DFT results

neutral Cu atom interacting with a neutral Y atom in vacuum, lowest-energy electronic solution found, vs. two non-interacting atoms by scalar-relativistic CCSD(T) (remark: not checked against measurements; less sure, as one determinant describes the pair poorly) → interatomic potential energy U(r) at r = 1.5 Å 11.28 eV, interatomic potential energy U(r) at r = 1.6 Å 7.081 eV
clean (110) surface of RuAl, surface Al atom (bonded to 6 Ru and 4 Al, and to Si of the adsorbate; 0.1 Å above the adsorbate-free surface's top heavy atom) beside intact adsorbed SiI4, θ = 1.00 nm⁻² by r²SCAN+rVV10 (remark: at best metastable, as a reacted form is lower) → smallest bond length d(Al–Ru) 2.58 Å, max. Al-Ru bond distance 2.62 Å, length of the shortest aluminum–aluminum bond 2.93 Å, longest Al–Al bond length 2.98 Å, Al(surface)-Si(adsorbate) bond distance 2.64 Å
β-Si3N4(10-10) surface with 4.5 NH2/nm² and 4.5 NH/nm², recoil ejection of H from the surface, outermost H atom with 1 H-N bond to the surface, 5.526 eV recoil along the outward surface normal, 1.32 nm² cell, 0 K, single trajectory by r²SCAN molecular dynamics → pull-back force on H at 1.73 fs 4.82 eV/Å, pull-back force on H at 4 fs 4.47 eV/Å, pull-back force on H at 8.28 fs 0.83 eV/Å, pull-back force on H at 15.24 fs -0.04 eV/Å, pull-back force on H at 22.51 fs 0.00 eV/Å, pull-back force on H at 29.81 fs 0.01 eV/Å
reaction (MeCp)* → cyclo[C(CH2)CHCHCHCH]* + H* on Rh(111) by harmonic transition-state theory on r²SCAN+rVV10//rev-vdW-DF2 (remark: the same calculation in rev-vdW-DF2 missed its lab check on barriers; the slab's lower magnetic state isn't used) → log10 of the rate constant of the forward reaction in s⁻¹ at 200 °C 10.7, log10 of the rate constant of the forward reaction in s⁻¹ at 300 °C 11.2, log10 of the rate constant of the forward reaction in s⁻¹ at 400 °C 11.5, log10 k_b (s⁻¹ per site, unit coverages) at 300 °C 6.1
neutral Mo atom interacting with a neutral Hf atom in vacuum, lowest-energy electronic solution found, vs. two non-interacting atoms by scalar-relativistic PBE0 (remark: not checked against measurements) → interatomic potential energy U(r) at r = 0.35 Å 10124.6 eV, interatomic potential energy U(r) at r = 0.4 Å 6932.8 eV, interatomic potential energy U(r) at r = 0.45 Å 4857.6 eV, interatomic potential energy U(r) at r = 0.5 Å 3415.5 eV, interatomic potential energy U(r) at r = 0.6 Å 1785.9 eV, interatomic potential energy U(r) at r = 0.7 Å 1010.0 eV
Si2N2O (Cmc21), vacancy of O, charge +1, spin 1/2, about Cs symmetry, nucleus: N with 3 Si at 1.69 to 1.75 Å, 1.69 Å from the atom with the most spin, mean of 2 alike, the higher in isotropic coupling's size of 2 such by DD-PBE0 on HSE06 geometries (remark: this charge is never the stable one) → ¹⁴N Fermi contact hyperfine constant 13.2 MHz, b(¹⁴N) in A∥ = a + 2b 2.80 MHz, ¹⁴N NQCC -1.98 MHz, site spin magnetisation (Voronoi-cell integration) 0.053 electrons
OH/H-terminated Si0.5Ge0.5(100) (OH on Si and H on Ge in each dimer, alternating sides of the row), etch step (*Ge)(*GeH)(*Si)Si(OH) + H2O(g) + H2O(g) → (*GeH)(*Si)Si(OH)2 + *GeH + H2O(g) (H2O breaking the Si-Ge back bond, with a second H2O as the proton's relay), Si site with initial bond lengths Si–O 1.66 Å, Si–Si 2.36 Å, Si–Ge 2.39 and 2.47 Å, cleavage of the 2.39 Å bond, 1.22 nm² surface cell by RPBE//r²SCAN+rVV10 (remark: not checked against measurements; one random arrangement of the alloy) → total adsorption energy of the two co-adsorbed reactants (negative for exothermic adsorption) -0.59 eV, E(separated products) − E(separated reactants) 0.30 eV, reaction energy ΔE at the most favourable site found (isolated reactants to isolated products) 0.23 eV, ΔE_rxn from isolated reactants to adsorbed products (before desorption) 0.04 eV, E_des of the gaseous product 0.26 eV
amorphous In-Ga-Zn-O (In:Ga:Zn = 4:2:3), Zn atom (bonded to 4 O; 2.35 Å from the defect) at interstitial H (charge -1; as a hydroxyl; nearest metals Zn at 2.3 Å, Zn at 2.5 Å, Zn at 2.7 Å, In at 2.7 Å and In at 2.8 Å) by DFT-r2SCAN (remark: such values missed their lab check; a learned potential made the glass; it may ionize in a larger cell; metals trap two of the electrons, and in HSE06 such forms are almost never as stable as charge +1) → electric quadrupole interaction constant C_Q(⁶⁷Zn) 11.7 MHz, quadrupolar asymmetry 0.83
wurtzite GaN with Zr on 6.25% of the cation sites and compensating vacancies on 2.08% of the cation sites, stress-free, one quasi-random Ga44Zr3N48 cell, single domain by DFT-HSE06 (remark: not checked against measurements) → piezoelectric modulus e33 0.90 C/m², piezoelectric modulus e31 -0.38 C/m², piezoelectric modulus e15 -0.29 C/m², thin-film piezoelectric stress constant e31,f (clamped) -0.63 C/m²
the gas-phase dissociation In(O2CH)3 → In(O2CH)2 + O2CH by PBE0-D3(BJ)//ωB97X-D3(BJ) (remark: not checked against measurements) → bond strength (BDE, 0 K) 3.92 eV
I4/mmm Pt2Si(112) with a flat, clean surface, primitive in-plane cell by DFT-r2SCAN → surface interlayer relaxation Δd_12/d_0 (negative for contraction) -3.0 %
ferroelectric orthorhombic HfO2, H–vacancy defect pair (H(i)–v(Hf)), lowest-energy configuration for each charge state by DD-r²SCAN (remark: not checked against measurements) → lowest diagonal component of the elastic dipole tensor in its principal axes, for charge state -1 and a Fermi level at the valence band edge (positive if it swells the crystal) -1.9 eV, median eigenvalue of P_ij for q = -1 and E_F = E_v (positive = lattice expansion) 7.8 eV, largest principal value of the elastic dipole tensor in charge state -1 with the Fermi level at the VBM (positive for lattice expansion) 15.3 eV
amorphous SiN:H network in which H makes up 20% of the atoms (Si44N62H26 cell), one Kr atom, bottleneck of one cell, ring atoms: 9 Si and 9 N, center to nearest atom of unperturbed glass: 1.71 Å, shortest contact: 2.30 Å for Kr–H by transition-state theory on r²SCAN+rVV10 (remark: not checked against measurements; the glass is a bond-switching model; uncertain by an order of magnitude or more; a real film may be far more permeable) → log10 of that cell's dilute-gas permeability in mol/(m s Pa) at 25 °C -51.7, log10 of that cell's dilute-gas permeability in mol/(m s Pa) at 200 °C -38.0, log10 of that cell's dilute-gas permeability in mol/(m s Pa) at 400 °C -31.0
4H-SiC (P6_3mc), O–F defect pair (O(i)–F(i)), 4H polytype, charge 0, spin 1/2, about Cs symmetry, nucleus: Si with 1 O at 1.75 Å, 1 F at 1.80 Å and 3 C at 1.89 Å, 2.72 Å from the atom with the most spin by DFT-HSE06 (remark: this charge is never the stable one; the isotropic part lacks core polarization) → ²⁹Si Fermi contact term -39.8 MHz, anisotropic ²⁹Si hyperfine constant b (A∥ = a + 2b) -4.58 MHz
pristine W(110), Mo(C6H6)2 adsorbed on a full inhibitor layer of acetylacetone (enol) (bound by Hacac → C5H7O2* + ½ H2; 2.7 per nm²), 1.48 nm² supercell by transition-state theory on rev-vdW-DF2//r²SCAN+rVV10 (remark: not checked against measurements; a structure isn't fully relaxed; with estimated vibrations) → Arrhenius activation energy E_a,des for desorption of the intact molecule, T = 250 °C 0.44 eV, log10 of the molecular desorption rate constant in s⁻¹ at 150 °C 11.1, log10 of the molecular desorption rate constant in s⁻¹ at 250 °C 12.2, log10 of the molecular desorption rate constant in s⁻¹ at 350 °C 12.8
S adatom defect on a suspended 1T-HfS2 monolayer by DFT-HSE06 (remark: such values missed their lab check) → (+2/0) charge transition level above the VBM 0.20 eV, (+2/0) charge transition level below the CBM 1.98 eV, absolute (+2/0) transition level (vacuum level = 0) -6.86 eV
α-quartz SiO2, H–Hf defect pair (H(i)–Hf(Si)), charge +1, atom: Hf with 4 O at 1.90 to 2.09 Å, part of the defect by DFT-r2SCAN → ground-state partial charge on hafnium from Bader analysis 2.59 e
germanium (100)-(2×1) with a single chlorine on each dimer atom, etch step (*Ge)2GeCl2 → the surface without it + GeCl2(g) (GeCl2 leaving; once the site has reacted with 1 HCl), 1.28 nm² surface cell by RPBE//r²SCAN+rVV10 (remark: r2SCAN+rVV10 missed its lab check on barriers; a lower path may exist; includes the strain of a crowded layer) → E_act 0.51 eV, E_a,reverse relative to an intermediate 0.47 eV, overall activation energy with desorption included, taken as the largest climb from any state to a later one 0.89 eV
amorphous InGaZnO4 quenched at 270 K/ps, Zn atom (bonded to 3 O and 2 H; to 4 O without the defect; 1.83 Å from the defect) at an O vacancy holding two H (charge 0; as two H on metals; the missing O was bonded to 2 Ga and 1 Zn; nearest metals Zn at 1.8 Å, Ga at 2.0 Å, Ga at 2.2 Å, In at 3.6 Å and Zn at 3.7 Å) by LAK on r²SCAN geometries (remark: such values missed their lab check; a learned potential made the glass; includes a lasting rearrangement of the glass) → electric quadrupole interaction constant C_Q(⁶⁷Zn) -28.0 MHz
clean c-TaN(100) with a distorted structure, surface N atom (bonded to 5 Ta, and to Al of the adsorbate; 0.5 Å below the adsorbate-free surface's top heavy atom) beside intact adsorbed AlMe3, θ = 0.65 nm⁻² by r²SCAN on r²SCAN+rVV10 geometries (remark: the thin slab distorts; the surface is metastable, as it has a lower form) → initial-state Bader charge of N (no core hole) -1.98 e, final-state partial charge on N from Bader analysis, including the charge of the core hole -1.59 e
the gas-phase reaction BiMe2(OSiMe3) → BiMe2 + OSiMe3 by CCSD(T)//PBE0-D3(BJ) (remark: not checked against measurements) → bond dissociation enthalpy (BDE) at 298 K 330.2 kJ mol⁻¹
Ge–Ge bond scission by OH⁻ in water for the germanium model cluster Ge(GeH3)2F–GeH3, 3 further explicit waters, etchant at 1 mol/L by r²SCAN-D4/SMD//B3LYP-D4 (remark: this method missed its lab check) → complexation free energy at 25 °C (reactant complex minus separated reactants) 23.9 kJ mol⁻¹, product-complex free energy at 25 °C, referenced to the free reactants 10.4 kJ mol⁻¹
SiH4 adsorbed on Ru(0001) with an O precoverage of 7.9 nm⁻², surface cell area 1.02 nm² by rev-vdW-DF2 (remark: it may split as it lands) → d_min(Si–Ru), adsorbate Si to surface Ru 2.38 Å, d_min(H–Ru), adsorbate H to surface Ru 1.68 Å, maximum Si–H bond distance in the adsorbate 1.85 Å
monoclinic YAl3N4 (Cm), Ni-on-Al substitution, ordered-alloy cell, site 2a, N coordination number 4, mean interatomic distance to these N atoms 1.96 Å by DFT-r2SCAN → d_min(Ni–N), q = -2 2.02 Å, magnitude of the Ni displacement from its lattice site for defect charge -2 0.63 Å
gas-phase reaction SiCl3(CH2CH2CH3) + Si(NH2)(OSiH3)3 → SiCl2(NH2)(CH2CH2CH3) + SiCl(OSiH3)3, second reactant: a molecular model of an amino group on oxide; surface modeled: silicon oxynitride by r²SCAN-D4//ωB97X-D3(BJ) (remark: not checked against measurements) → enthalpy of the singlet transition state for step 1 of 2 relative to the separated reactants at 298 K 49.2 kJ mol⁻¹
vacuum-separated Hf0.5Zr0.5O2 (111) slab containing 3 cation layers and constructed from the monoclinic structure (space group P21/c), Hf/Zr/Hf/Zr plane sequence, bare faces by r²SCAN+rVV10 (remark: not checked against measurements) → average net cation charge from Bader analysis in cation layer 1 from the surface, mean of both surfaces 2.62 e, average net cation charge from Bader analysis in cation layer 2 from the surface, mean of both surfaces 2.66 e
amorphous In-Ga-Zn-O (In:Ga:Zn = 3:1:2), Zn atom (bonded to 4 O; 3.58 Å from the defect) at an O vacancy (charge 0; the missing O was bonded to 2 In and 1 Ga; nearest metals Ga at 1.5 Å, In at 1.8 Å, In at 2.5 Å, Ga at 3.4 Å and Zn at 3.5 Å) by DFT-r2SCAN (remark: such values missed their lab check; a learned potential made the glass; the sign means little, as η is near 1) → electric quadrupole interaction constant C_Q(⁶⁷Zn) 18.5 MHz, quadrupolar asymmetry 0.93
Sc-doped, O-deficient Pca2_1 HfO2 with Sc on 6.25% of cation sites and O vacancies on 1.56% (charge-compensating) plus 1.56% (uncompensated) of the O sites, zero stress, one Hf30Sc2O62 SQS supercell, best unconstrained minimum-energy path found for switching 32 f.u. by DFT-r2SCAN (remark: not checked against measurements; a path that begins at a vacancy wasn't tried) → activation barrier for ferroelectric switching 56.8 meV per formula unit
amorphous In-Zn oxide (In:Zn = 1:1), O atom (bonded to 2 In and 2 Zn; 3.61 Å from the defect) at interstitial H (charge +1; as a hydroxyl; nearest metals Zn at 2.2 Å, Zn at 2.3 Å, In at 2.4 Å, Zn at 2.8 Å and In at 2.9 Å) by HSE06 on r²SCAN geometries (remark: such values missed their lab check; a learned potential made the glass; the sign means little, as η is near 1) → ¹⁷O quadrupole coupling constant (C_Q) 1.59 MHz
C (Fd-3m), 90° Shockley partial, Burgers vector 1/6⟨112⟩, line along ⟨110⟩, glide plane (111), core structure: glide set, with the single-period reconstruction, dipole array with cores 12 Å apart by DFT-r2SCAN (remark: not checked against measurements) → min. core bond angle 98 degrees, maximum bond angle at the dislocation core 131 degrees, minimum Voronoi atomic volume deviation from the bulk value in the core region -7.9 %, most positive relative deviation of a core atom's Voronoi cell volume from its bulk value 11.3 %
near-interface interstitial H atom in the pseudomorphic Al0.25Ga0.75N-on-GaN(0001) stack, 2.7 Å into the GaN from interface 1, the Ga face, (0001), of GaN against Al0.25Ga0.75N, bonded to 1 Ga + 1 N at charge +1, bonded to 3 Ga at charge -1 by DFT-HSE06 (remark: one site in one model) → total spin moment in charge state -1 0.00 Bohr magnetons, shortest bond length of the H atom, to Ga, charge state -1 1.833 Å, intrinsic atomic orbital (IAO) partial charge of H in charge state -1 -0.25 e
amorphous-phase In2O3, O atom (neighbours In at 2.08 Å (which has 4 O), In at 2.19 Å (4 O), In at 2.24 Å (5 O), In at 2.29 Å (7 O); 2.55 Å from the defect) at an O vacancy (charge 0; the missing O was bonded to 3 In; nearest metals In at 1.8 Å, In at 1.8 Å, In at 2.5 Å, In at 3.4 Å and In at 3.7 Å), broadening of 1 eV, energy axis shifted so the ZnO peak matches experiment by LAK with a full core hole on r²SCAN geometries (remark: not checked against measurements; a learned potential made the glass) → O K-edge XAS peak cross-section (1st of 3 peaks) 1.08 Mb, maximum cross-section σ_max of O K-edge absorption peak 2 of 3 0.58 Mb, O K-edge absorption cross section at the 3rd of 3 peaks 0.47 Mb